Relaxed structures from a DFT study of S on Te's site at the Cd core of the 30° Shockley partial in CdTe (F-43m)

They can include metastable forms and reference structures, such as a clean host or a free molecule. Learned potentials proposed many of the starting structures, and made any amorphous part.

The defect in the perfect supercell (Cd288STe287), relaxed in r2SCAN:
576
Lattice="24.0947 -22.7167 0 24.0947 22.7167 0 0 0 18.5481" pbc="T T T"
Te 24.088 -19.882 -0.001
Cd 26.766 -18.933 -0.002
Te 18.741 -16.097 -0.001
Te 26.772 -16.092 -0.001
Cd 21.417 -15.147 -0.001
Te 13.387 -12.307 0.001
Te 21.419 -12.306 -0.001
Cd 16.064 -11.359 0
Cd 24.096 -11.358 -0.001
Te 16.064 -8.519 0
Te 24.098 -8.517 0
Cd 10.708 -7.573 0.001
Cd 18.742 -7.57 0
Cd 26.776 -7.571 -0.001
Te 10.707 -4.732 0
Te 18.743 -4.73 0
Te 26.782 -4.731 0
Cd 5.346 -3.788 0
Cd 13.385 -3.785 0
Cd 21.421 -3.783 0
Cd 29.461 -3.787 0.002
Te 45.497 -0.953 -0.001
Te 5.35 -0.947 0
Te 13.385 -0.944 0
Te 21.418 -0.942 0
Te 29.453 -0.947 -0.001
Cd 8.028 0.002 -0.001
Cd 16.062 0.004 -0.001
Cd 24.097 0.001 0
Te 8.03 2.842 -0.001
Te 16.062 2.845 -0.001
Te 24.095 2.841 0
Te 32.129 2.836 0
Te 40.158 2.831 -0.001
Cd 10.707 3.793 -0.002
Cd 18.738 3.796 -0.001
Cd 26.773 3.786 0
Cd 34.809 3.776 0.003
Te 10.71 6.634 -0.002
Te 18.736 6.637 -0.001
Te 26.772 6.626 0.001
Te 34.806 6.616 0.001
Cd 21.417 7.576 -0.001
Cd 29.451 7.57 0.001
Cd 37.482 7.569 0.001
Te 21.415 10.415 0
Te 29.449 10.41 0.001
Cd 24.093 11.359 0.001
Cd 32.128 11.354 0.001
Te 24.091 14.198 0
Te 32.126 14.195 0.001
Cd 26.769 15.143 0
Cd 18.73 15.152 0.002
Te 26.761 17.983 -0.001
Cd 22.755 -18.931 2.319
Te 22.757 -16.091 2.318
Te 30.786 -16.091 2.317
Cd 17.402 -15.149 2.317
Cd 25.435 -15.143 2.318
Te 17.403 -12.308 2.318
Te 25.437 -12.303 2.317
Te 33.465 -12.303 2.318
Cd 12.048 -11.36 2.32
Cd 20.08 -11.358 2.318
Cd 28.115 -11.355 2.316
Cd 36.14 -11.351 2.319
Te 12.047 -8.52 2.319
Te 20.081 -8.518 2.318
Te 28.118 -8.515 2.316
Te 36.145 -8.514 2.314
Cd 14.725 -7.572 2.319
Cd 22.758 -7.57 2.318
Cd 30.796 -7.568 2.316
Cd 38.824 -7.564 2.313
Te 6.687 -4.735 2.318
Te 14.725 -4.731 2.319
Te 22.761 -4.729 2.319
Te 30.827 -4.729 2.306
Te 38.812 -4.727 2.251
Cd 9.365 -3.786 2.319
Cd 17.403 -3.784 2.319
Cd 25.441 -3.786 2.319
Cd 33.518 -3.792 2.289
Cd 41.49 -3.794 2.314
Te 33.476 -0.954 2.309
Te 41.493 -0.951 2.314
Te 1.329 -0.949 2.316
Te 9.367 -0.946 2.318
Te 17.401 -0.943 2.318
Te 25.436 -0.945 2.319
Cd 4.008 -0.003 2.317
Cd 12.045 0.003 2.318
Cd 20.079 0.005 2.319
Cd 28.115 -0.001 2.319
Cd 36.166 -0.047 2.29
Cd 44.167 -0.001 2.321
Te 4.011 2.837 2.317
Te 12.046 2.844 2.317
Te 20.077 2.846 2.318
Te 28.112 2.839 2.319
Te 36.153 2.802 2.307
Te 44.173 2.839 2.319
Cd 6.689 3.785 2.318
Cd 14.723 3.795 2.317
Cd 22.756 3.788 2.319
Cd 30.791 3.783 2.319
Cd 38.819 3.778 2.317
Te 14.722 6.636 2.315
Te 22.755 6.628 2.319
Te 30.789 6.623 2.32
Te 38.82 6.618 2.318
Cd 9.369 7.574 2.318
Cd 17.394 7.599 2.311
Cd 25.433 7.572 2.32
Cd 33.468 7.565 2.321
Te 17.385 10.443 2.297
Te 25.432 10.412 2.32
Te 33.466 10.406 2.32
Cd 20.071 11.363 2.315
Cd 28.11 11.357 2.32
Te 20.07 14.204 2.314
Te 28.108 14.197 2.319
Cd 22.748 15.149 2.315
Cd 30.787 15.142 2.32
Te 22.722 17.988 2.298
Cd 25.406 18.927 2.311
Te 24.094 -19.877 4.637
Cd 26.771 -18.931 4.636
Te 18.742 -16.09 4.637
Te 26.771 -16.091 4.637
Cd 21.419 -15.143 4.636
Cd 29.449 -15.144 4.636
Te 13.387 -12.309 4.637
Te 21.42 -12.303 4.637
Te 29.449 -12.304 4.636
Cd 16.065 -11.36 4.637
Cd 24.098 -11.356 4.636
Cd 32.126 -11.358 4.636
Te 16.065 -8.519 4.637
Te 24.1 -8.515 4.636
Te 32.129 -8.519 4.636
Cd 10.707 -7.573 4.638
Cd 18.742 -7.57 4.637
Cd 26.778 -7.57 4.635
Cd 34.807 -7.576 4.634
Te 10.705 -4.733 4.638
Te 18.744 -4.73 4.638
Te 26.792 -4.73 4.633
Te 34.815 -4.737 4.631
Te 42.825 -4.73 4.635
Cd 5.341 -3.789 4.634
Cd 13.383 -3.785 4.637
Cd 21.423 -3.782 4.639
Cd 29.475 -3.79 4.625
Cd 37.493 -3.794 4.602
Te 37.489 -0.956 4.631
Te 5.348 -0.949 4.636
Te 13.384 -0.945 4.636
Te 21.418 -0.941 4.638
Te 29.46 -0.95 4.634
Te 45.509 -0.947 4.637
Cd -0.003 0 4.637
Cd 8.026 -0.001 4.636
Cd 16.061 0.005 4.636
Cd 24.098 0.001 4.638
Cd 32.139 -0.008 4.632
Cd 40.164 -0.001 4.634
Te 8.028 2.839 4.636
Te 16.06 2.845 4.635
Te 24.095 2.841 4.638
Te 32.134 2.832 4.634
Te 40.16 2.838 4.637
Cd 10.706 3.787 4.636
Cd 18.736 3.799 4.634
Cd 26.774 3.785 4.639
Cd 34.817 3.764 4.627
Cd 42.836 3.787 4.637
Te 10.707 6.626 4.636
Te 18.732 6.641 4.63
Te 26.772 6.626 4.639
Te 34.81 6.607 4.634
Cd 13.383 7.575 4.636
Cd 21.413 7.577 4.635
Cd 29.451 7.57 4.639
Cd 37.483 7.568 4.636
Te 13.384 10.414 4.636
Te 21.41 10.417 4.634
Te 29.448 10.41 4.639
Cd 16.06 11.366 4.633
Cd 24.089 11.362 4.635
Cd 32.128 11.353 4.64
Te 16.057 14.206 4.635
Te 24.087 14.202 4.634
Te 32.125 14.194 4.639
Cd 18.736 15.147 4.636
Cd 26.766 15.145 4.636
Te 26.755 17.985 4.63
Cd 21.409 18.93 4.634
Cd 22.756 -18.93 6.956
Te 22.757 -16.09 6.956
Te 30.786 -16.091 6.955
Cd 17.404 -15.144 6.956
Cd 25.434 -15.143 6.956
Te 17.404 -12.304 6.956
Te 25.434 -12.303 6.955
Te 33.464 -12.305 6.955
Cd 12.048 -11.362 6.956
Cd 20.082 -11.356 6.956
Cd 28.112 -11.357 6.955
Te 12.047 -8.521 6.956
Te 20.083 -8.516 6.955
Te 28.114 -8.517 6.955
Te 36.142 -8.519 6.955
Cd 14.725 -7.572 6.956
Cd 22.761 -7.568 6.955
Cd 30.792 -7.573 6.955
Cd 38.816 -7.564 6.955
Te 6.681 -4.733 6.956
Te 14.724 -4.731 6.955
Te 22.769 -4.728 6.955
Te 30.802 -4.733 6.955
Te 38.809 -4.725 6.955
Cd 9.361 -3.788 6.956
Cd 17.402 -3.783 6.955
Cd 25.452 -3.787 6.955
Cd 33.48 -3.79 6.955
Cd 41.487 -3.786 6.956
Te 33.474 -0.952 6.955
Te 1.335 -0.947 6.956
Te 9.365 -0.947 6.955
Te 17.401 -0.942 6.955
Te 25.441 -0.946 6.955
Te 41.497 -0.946 6.955
Cd 4.012 -0.001 6.956
Cd 12.043 0 6.955
Cd 20.077 0.01 6.955
Cd 28.121 -0.005 6.955
Cd 36.153 -0.012 6.956
Cd 44.173 0 6.956
Te 4.014 2.839 6.955
Te 12.044 2.84 6.955
Te 28.117 2.836 6.955
Te 36.149 2.828 6.955
Te 44.174 2.84 6.956
Te 20.073 2.851 6.955
Cd 6.691 3.786 6.955
Cd 14.721 3.789 6.955
Cd 22.754 3.79 6.955
Cd 30.797 3.778 6.955
Cd 38.823 3.784 6.956
Te 14.722 6.629 6.955
Te 22.751 6.63 6.955
Te 30.792 6.619 6.955
Te 38.822 6.624 6.956
Cd 9.369 7.573 6.955
Cd 17.398 7.58 6.955
Cd 25.43 7.575 6.955
Cd 33.474 7.556 6.956
Te 17.395 10.42 6.955
Te 25.427 10.415 6.955
Te 33.468 10.399 6.956
Cd 12.047 11.359 6.955
Cd 20.074 11.362 6.955
Cd 28.106 11.359 6.956
Te 20.073 14.202 6.956
Te 28.105 14.199 6.956
Cd 22.751 15.146 6.956
Cd 30.784 15.143 6.956
Te 22.746 17.986 6.956
Cd 25.425 18.929 6.956
Te 24.094 -19.877 9.274
Cd 26.771 -18.931 9.274
Te 18.742 -16.09 9.275
Te 26.771 -16.091 9.274
Cd 21.419 -15.143 9.275
Cd 29.449 -15.144 9.274
Te 13.387 -12.309 9.275
Te 21.42 -12.303 9.275
Te 29.449 -12.304 9.274
Cd 16.064 -11.359 9.275
Cd 24.098 -11.355 9.275
Cd 32.126 -11.358 9.274
Te 16.065 -8.519 9.274
Te 24.1 -8.515 9.274
Te 32.129 -8.519 9.274
Cd 10.707 -7.573 9.274
Cd 18.742 -7.57 9.274
Cd 26.778 -7.57 9.275
Cd 34.807 -7.577 9.276
Te 10.705 -4.733 9.274
Te 18.744 -4.73 9.273
Te 26.792 -4.73 9.277
Te 34.815 -4.737 9.279
Te 42.825 -4.73 9.276
Cd 5.341 -3.789 9.277
Cd 13.383 -3.785 9.274
Cd 21.423 -3.782 9.271
Cd 29.475 -3.79 9.284
Cd 37.492 -3.794 9.307
Te 37.49 -0.955 9.28
Te 5.348 -0.949 9.276
Te 13.384 -0.944 9.274
Te 21.418 -0.941 9.272
Te 29.46 -0.95 9.276
Te 45.509 -0.947 9.275
Cd -0.003 0 9.274
Cd 8.026 -0.001 9.275
Cd 16.061 0.005 9.274
Cd 24.098 0.001 9.271
Cd 32.139 -0.008 9.278
Cd 40.164 -0.001 9.277
Te 8.028 2.839 9.275
Te 16.061 2.845 9.275
Te 24.095 2.841 9.272
Te 32.134 2.832 9.277
Te 40.16 2.838 9.275
Cd 10.706 3.786 9.274
Cd 18.736 3.799 9.276
Cd 26.775 3.785 9.271
Cd 34.817 3.764 9.284
Cd 42.836 3.787 9.274
Te 10.707 6.626 9.274
Te 18.732 6.641 9.281
Te 26.772 6.626 9.272
Te 34.81 6.607 9.278
Cd 13.383 7.575 9.274
Cd 21.413 7.577 9.275
Cd 29.451 7.57 9.272
Cd 37.483 7.568 9.275
Te 13.384 10.415 9.274
Te 21.41 10.417 9.277
Te 29.448 10.41 9.273
Cd 16.06 11.366 9.277
Cd 24.089 11.362 9.276
Cd 32.128 11.352 9.272
Te 16.057 14.206 9.276
Te 24.087 14.202 9.277
Te 32.125 14.194 9.273
Cd 18.735 15.147 9.275
Cd 26.766 15.145 9.275
Te 26.755 17.985 9.282
Cd 21.41 18.93 9.277
Cd 22.755 -18.931 11.593
Te 22.758 -16.091 11.593
Te 30.786 -16.091 11.593
Cd 17.402 -15.148 11.595
Cd 25.435 -15.143 11.593
Te 17.403 -12.308 11.594
Te 25.437 -12.303 11.593
Te 33.465 -12.303 11.592
Cd 12.048 -11.36 11.593
Cd 20.08 -11.358 11.594
Cd 28.115 -11.355 11.594
Cd 36.14 -11.351 11.591
Te 12.047 -8.52 11.592
Te 20.081 -8.518 11.592
Te 28.118 -8.515 11.593
Te 36.145 -8.514 11.596
Cd 14.725 -7.571 11.593
Cd 22.758 -7.57 11.592
Cd 30.796 -7.568 11.594
Cd 38.824 -7.562 11.597
Te 6.687 -4.735 11.593
Te 14.725 -4.731 11.592
Te 22.761 -4.729 11.591
Te 30.827 -4.729 11.604
Cd 9.365 -3.786 11.593
Cd 17.403 -3.783 11.592
Cd 25.441 -3.786 11.591
Cd 33.517 -3.792 11.621
Cd 41.49 -3.793 11.597
Te 33.476 -0.954 11.601
Te 41.493 -0.951 11.597
Te 1.329 -0.949 11.595
Te 9.367 -0.946 11.593
Te 17.401 -0.943 11.592
Te 25.437 -0.945 11.591
Cd 4.008 -0.003 11.594
Cd 12.045 0.003 11.593
Cd 20.079 0.006 11.591
Cd 28.115 -0.001 11.591
Cd 36.165 -0.046 11.621
Cd 44.167 -0.001 11.591
Te 4.011 2.837 11.594
Te 12.046 2.844 11.594
Te 20.077 2.847 11.592
Te 28.113 2.839 11.591
Te 36.153 2.802 11.604
Te 44.173 2.839 11.593
Cd 6.689 3.785 11.593
Cd 14.723 3.795 11.594
Cd 22.757 3.788 11.591
Cd 30.791 3.783 11.592
Cd 38.819 3.778 11.595
Te 14.722 6.636 11.595
Te 22.755 6.628 11.591
Te 30.789 6.623 11.591
Te 38.82 6.619 11.594
Cd 9.369 7.574 11.592
Cd 17.395 7.599 11.6
Cd 25.433 7.572 11.591
Cd 33.469 7.565 11.591
Te 17.385 10.443 11.613
Te 25.432 10.412 11.591
Te 33.466 10.406 11.592
Cd 20.071 11.364 11.596
Cd 28.11 11.357 11.592
Te 20.07 14.204 11.597
Te 28.108 14.197 11.592
Cd 22.748 15.149 11.597
Cd 30.787 15.142 11.593
Te 22.722 17.988 11.613
Cd 25.406 18.927 11.601
Te 38.811 -4.726 11.659
Te 24.089 -19.882 13.913
Cd 26.766 -18.933 13.912
Te 18.741 -16.097 13.913
Te 26.772 -16.092 13.912
Cd 21.417 -15.147 13.912
Cd 29.449 -15.143 13.912
Te 13.387 -12.307 13.911
Te 21.419 -12.306 13.912
Te 29.454 -12.303 13.912
Cd 16.064 -11.359 13.911
Cd 24.096 -11.358 13.911
Cd 32.132 -11.355 13.913
Te 16.064 -8.518 13.911
Te 24.098 -8.517 13.911
Te 32.134 -8.515 13.913
Cd 10.708 -7.573 13.911
Cd 18.742 -7.57 13.911
Cd 26.776 -7.571 13.911
Cd 34.808 -7.566 13.918
Te 10.707 -4.732 13.911
Te 18.743 -4.73 13.911
Te 26.782 -4.731 13.91
Te 34.875 -4.73 13.944
Cd 5.346 -3.788 13.911
Cd 13.385 -3.784 13.911
Cd 21.421 -3.783 13.91
Cd 29.461 -3.787 13.908
Te 37.502 -1.014 13.944
Te 45.497 -0.953 13.912
Te 5.35 -0.947 13.912
Te 13.385 -0.944 13.911
Te 21.418 -0.942 13.91
Te 29.453 -0.947 13.911
Cd 8.028 0.002 13.911
Cd 16.062 0.005 13.91
Cd 24.097 0.001 13.91
Cd 32.131 -0.003 13.915
Cd 40.154 -0.005 13.919
Cd 48.177 -0.005 13.914
Te 8.03 2.842 13.912
Te 16.062 2.845 13.911
Te 24.095 2.841 13.91
Te 32.129 2.837 13.911
Te 40.158 2.831 13.913
Cd 10.707 3.793 13.912
Cd 18.738 3.796 13.91
Cd 26.773 3.786 13.91
Cd 34.809 3.776 13.909
Cd 42.835 3.779 13.914
Te 10.71 6.634 13.912
Te 18.736 6.637 13.912
Te 26.772 6.626 13.91
Te 34.806 6.616 13.91
Cd 13.385 7.587 13.912
Cd 21.417 7.576 13.911
Cd 29.451 7.57 13.91
Cd 37.482 7.569 13.911
Te 13.386 10.429 13.912
Te 21.415 10.415 13.911
Te 29.449 10.41 13.911
Cd 16.048 11.414 13.934
Cd 24.094 11.359 13.91
Cd 32.128 11.354 13.911
Te 24.091 14.198 13.911
Te 32.126 14.195 13.911
Cd 26.769 15.144 13.912
Cd 18.73 15.153 13.91
Te 26.761 17.983 13.913
Cd 21.361 18.926 13.934
Te 42.765 -4.728 13.953
Te 16.036 14.263 13.953
Cd 37.594 -3.866 14.102
Cd 22.737 -18.947 16.23
Te 22.75 -16.104 16.23
Te 30.797 -16.081 16.229
Cd 25.427 -15.15 16.23
Cd 17.403 -15.146 16.23
Te 17.403 -12.306 16.23
Te 25.433 -12.309 16.229
Te 33.491 -12.277 16.229
Cd 12.048 -11.36 16.23
Cd 20.08 -11.358 16.23
Cd 28.11 -11.359 16.229
Cd 36.169 -11.305 16.229
Te 12.047 -8.52 16.23
Te 20.081 -8.517 16.229
Te 28.114 -8.519 16.229
Te 36.192 -8.457 16.229
Cd 14.725 -7.571 16.23
Cd 22.759 -7.569 16.229
Cd 30.792 -7.572 16.229
Cd 38.817 -7.326 16.228
Te 6.688 -4.734 16.23
Te 14.725 -4.731 16.229
Te 22.762 -4.729 16.229
Te 30.799 -4.732 16.229
S 38.817 -4.729 16.23
Cd 41.267 -3.864 16.229
Cd 9.366 -3.786 16.23
Cd 17.403 -3.783 16.23
Cd 25.441 -3.785 16.229
Cd 33.476 -3.794 16.229
Te 33.473 -0.951 16.229
Te 41.456 -1.012 16.23
Te 1.332 -0.948 16.23
Te 9.368 -0.946 16.229
Te 17.401 -0.943 16.229
Te 25.435 -0.945 16.229
Cd 4.011 0.001 16.23
Cd 12.045 0.003 16.23
Cd 20.079 0.006 16.229
Cd 28.113 -0.001 16.229
Cd 36.154 -0.007 16.23
Cd 44.135 -0.043 16.23
Te 4.016 2.842 16.23
Te 12.046 2.844 16.229
Te 20.077 2.847 16.229
Te 28.112 2.839 16.229
Te 36.146 2.83 16.23
Te 44.157 2.806 16.23
Cd 6.694 3.795 16.23
Cd 14.723 3.794 16.229
Cd 22.756 3.788 16.229
Cd 30.79 3.784 16.23
Cd 38.82 3.782 16.23
Te 14.723 6.635 16.229
Te 22.755 6.628 16.229
Te 30.789 6.624 16.23
Te 38.82 6.622 16.23
Cd 9.378 7.596 16.229
Cd 17.398 7.589 16.229
Cd 25.434 7.572 16.23
Cd 33.469 7.565 16.23
Te 17.398 10.431 16.229
Te 25.432 10.412 16.23
Te 33.467 10.406 16.23
Cd 20.079 11.366 16.229
Cd 28.11 11.357 16.23
Te 20.071 14.204 16.23
Te 28.109 14.197 16.23
Cd 22.749 15.141 16.23
Cd 30.787 15.143 16.23
Te 22.738 17.981 16.23
Cd 25.418 18.929 16.23
Cd 37.594 -3.867 18.357
Cd 29.449 -15.143 18.546
Te 29.454 -12.303 18.546
Cd 32.132 -11.355 18.545
Te 32.135 -8.515 18.546
Cd 34.808 -7.567 18.54
Te 34.875 -4.73 18.515
Te 42.765 -4.728 18.505
Te 37.502 -1.014 18.515
Cd 32.131 -0.003 18.543
Cd 40.154 -0.005 18.541
Cd 48.177 -0.005 18.546
Cd 42.835 3.779 18.546
Cd 13.385 7.587 18.545
Te 13.386 10.429 18.546
Cd 16.048 11.416 18.525
Te 16.035 14.264 18.505
Cd 21.361 18.926 18.526
